Calculated properties

Q: What does PBEsol give for Cs2Mg2PAs (P4mm)?
A: The average electron effective mass is 0.40 m₀.

Task: estimate the PBEsol result for MgZn3S2Se2 (R3m) (under uniaxial strain of -0.5% in the [0001] direction) (remark: without LO-TO splitting).
Answer: highest Γ-point phonon frequency 378 cm-1